Computed values

Q: What does rev-vdW-DF2 give for atomic H on Si-terminated Mo<sub>3</sub>Si(110) with 17.7 Si per nm² preadsorbed (1.35 nm² cell) (remark: the surface itself rearranges; the layer rearranges into a lower form than its reference; the search may have missed a lower arrangement of the layer)?
A: The minimum bond length from adsorbed-species hydrogen to surface silicon is 1.52 Å.

Task: estimate the r2SCAN on r2SCAN+rVV10 geometries result for a Si atom (bonded to 4 F, and to N of the surface) of intact adsorbed SiF4 on bare β-Si3N4(0001) (coverage 0.67 per nm²) (remark: the surface is metastable, as it has a lower form; partly dissociated, with a bond stretched by over 18%; at best metastable, as a reacted form is lower).
Answer: atoms-in-molecules (AIM) charge on Si in the ground state 3.22 e, Si Bader charge (core-hole state, incl. hole charge) 3.25 e and gain in QTAIM electron population of the adsorbate due to the core hole (exaggerates the charge transfer) 0.55

Q: What does DFT-r2SCAN give for the Ta-N pair (Ta on Mo's site and interstitial N) in Mo in Im-3m (108-site supercell) (remark: not checked against measurements)?
A: The E<sub>bind</sub> for the most energetically favourable geometry found (positive if bound) is 0.254 eV.

Task: estimate the HSE06 ΔSCF on r2SCAN+rVV10 geometries result for an F atom (bonded to Ti; one of 4 alike) of intact adsorbed TiF4 on SiO<sub>2</sub>(101) (α-cristobalite, OSiMe3: 2.4 nm⁻², OH: 2.4 nm⁻²) (coverage 0.61 per nm²) (remark: not checked against measurements; one of several forms of this termination).
Answer: ΔBE(F 1s) vs. F bonded to Ti in TiF<sub>4</sub>(g) -2.33 eV

Task: estimate the LC-ωPBE-D3(BJ)/SMD//B3LYP-D4 with no outer waters and a literature proton hydration energy result for the aqueous equilibrium [VO(NH3)(H2O)4]²⁺ ⇌ [VO(NH3)(OH)(H2O)3]⁺ + H⁺ (remark: the same calculation in ωB97M-V/SMD missed its lab check; the method's mean absolute error on like measurements is 4.1 log units).
Answer: negative base-10 logarithm of the acid dissociation constant at 25 °C 2.0

Task: estimate the optB88-vdW//rev-vdW-DF2 result for RuOF4(ads) → RuF4(ads) + O(ads) on Ru(0001) at a B precoverage of 23.6 nm⁻² (1.02 nm² cell) (remark: the same calculation in rev-vdW-DF2 missed its lab check on clean surfaces' barriers; the layer has a lower arrangement that the search missed; the surface itself rearranges; the layer rearranges into a higher form than its reference, and a lower one may exist; the search may have missed a lower arrangement of the layer; further bonds break past the saddle).
Answer: apparent activation energy relative to the gas-phase reactant -4.67 eV

Q: What does harmonic transition-state theory on rev-vdW-DF2 give for the reaction Al(N(CH3)2)3* → Al(N(CH3)2)2* + N(CH3)2* on Al-terminated θ-CuAl2(001) precovered with 3.8 N(CH3)2 per nm² (1.83 nm² cell) (remark: this method missed its lab check on clean surfaces' barriers; the surface itself rearranges; the layer rearranges into a higher form than its reference, and a lower one may exist; may be too fast, as any rise to the separated fragments isn't counted)?
A: The log₁₀ of the forward rate constant k<sub>f</sub> (s⁻¹) at 200 °C is 3.9, the log₁₀ of the forward rate constant k<sub>f</sub> (s⁻¹) at 300 °C is 5.4, the log₁₀ of the forward rate constant k<sub>f</sub> (s⁻¹) at 400 °C is 6.5 and the decadic logarithm of the reactive sticking coefficient at 300 °C in the absence of blocking by the layer is -8.9.

Task: estimate the ωB97M-V/SMD//B3LYP-D4 result for the aqueous cleavage of the Si-N bond of Si(NHSiH3)F2-NHSiH3 (a cluster model of silicon nitride) by two HF (3 further explicit waters, etchant at 1 mol/L, its parts already together, associative path) (remark: this method missed its lab check).
Answer: ΔG of the reactant complex vs. separated reactants (25 °C) 31.8 kJ mol⁻¹, G<sub>rel</sub> of the Si–F bond-forming, H-transfer transition state TS1 (25 °C, zero at separated reactants) 42.4 kJ mol⁻¹, Gibbs free energy of the first intermediate (adduct) relative to the separated reactants at 25 °C 19.6 kJ mol⁻¹, Gibbs free energy of the second intermediate (adduct) relative to the separated reactants at 25 °C -6.4 kJ mol⁻¹, free energy of adduct intermediate IM3 with respect to the isolated reactants at 25 °C 17.5 kJ mol⁻¹ and free energy ΔG of the fourth reaction intermediate referenced to infinitely separated reactants (adduct, 25 °C) -38.8 kJ mol⁻¹

Task: estimate the DD-r2SCAN result for Mg replacing B complexed with Si replacing B in zinc blende boron nitride (in its lowest form at each charge) (remark: not checked against measurements).
Answer: transition level ε(+1/0) measured from the VBM 0.47 eV, rate of change with pressure of E<sub>T</sub> − E<sub>V</sub> for the (+1/0) level 0 meV/GPa and d(E<sub>C</sub> − E<sub>T</sub>)/dp, +1/0 level 3 meV/GPa

Task: estimate the optB88-vdW//rev-vdW-DF2 result for the reaction Si3H8* + F* → SiH3SiH2SiH2* + HF* on Ru/Si-terminated CsCl-type RuSi(110) precovered with 12.3 F per nm² (0.97 nm² cell) (remark: the same calculation in rev-vdW-DF2 missed its lab check on clean surfaces' barriers; the surface itself rearranges; the layer rearranges into a lower form than its reference; an adsorbed state may be short-lived; it may split as it lands; the layer has a lower arrangement that the search missed; the barrier may be too high, as the path starts above the reactants' lowest state; may include a further rebuilding of the surface).
Answer: E<sub>a</sub> relative to separately adsorbed reactants 2.47 eV

Task: estimate the DFT-r2SCAN result for a Zn atom (bonded to 4 O; 2.70 Å from the defect) at interstitial H (charge -1; as a hydroxyl; nearest metals Ga at 2.5 Å, Zn at 2.6 Å, Zn at 2.7 Å, Ga at 2.7 Å and Ga at 3.6 Å) in amorphous ternary oxide containing gallium and zinc in a mole ratio of 1 to 1 (remark: such values missed their lab check; a learned potential made the glass; metals trap two of the electrons; includes a lasting rearrangement of the glass).
Answer: C_Q(⁶⁷Zn) -18.0 MHz and EFG asymmetry parameter η 0.37

Task: estimate the DFT-PBEsol result for C diffusion along the Σ13 (510)[001] symmetric tilt grain boundary in fcc Cu (remark: the same calculation in r2SCAN missed its lab check).
Answer: energy barrier for interstitial carbon migration parallel to [001] 0.63 eV and energy barrier for interstitial carbon migration parallel to [1-50] 1.51 eV

Q: What does DFT-HSE06 give for a Si vacancy close to the interface of a Si<sub>0.5</sub>Ge<sub>0.5</sub> epilayer pseudomorphically strained to Si(001) (7.5 Å into the Si from interface 1, at a site bonded to 4 Si, Fermi level at the VBM of Si0.5Ge0.5, against Si) (remark: one site in one model; not checked against measurements)?
A: The formation energy for a defect charge of +2 is 4.96 eV, the formation energy for a defect charge of +1 is 4.55 eV, the formation energy for a defect charge of 0 is 4.19 eV, the formation energy for a defect charge of -1 is 4.41 eV and the formation energy for a defect charge of -2 is 4.77 eV.

Task: estimate the HISS result for Cu substituting for Ga, with H added, near the a-SiO<sub>2</sub>/a-InGaZnO<sub>4</sub> interface (2.8 Å into the amorphous InGaZnO4 from interface 1) (remark: one site in one model; shallow levels aren't counted; a broken-symmetry spin state).
Answer: equilibrium trap charge state with E<sub>F</sub> at E<sub>v</sub> of a-InGaZnO<sub>4</sub> 3 e and stable charge q with the Fermi energy at the amorphous InGaZnO<sub>4</sub> conduction-band edge -1 e

Task: estimate the PBE0-D3(BJ)//ωB97X-D3(BJ) result for the bimolecular gas-phase exchange PtCl2(CO)2 + GeH4 → PtHCl(CO)2 + GeH3Cl (remark: not checked against measurements).
Answer: enthalpy change at 298 K from the separated reactants to the singlet activated complex of step 1 of 2 95.9 kJ mol⁻¹

Q: What does RPBE give for migration of the complex of substitutional Cu and a vacancy on Rh sites along the Σ3 (112) symmetric tilt grain boundary about [1-10] in CsCl-structured RhAl (remark: not checked against measurements)?
A: The barrier height for diffusive migration along [1-10] is 3.02 eV.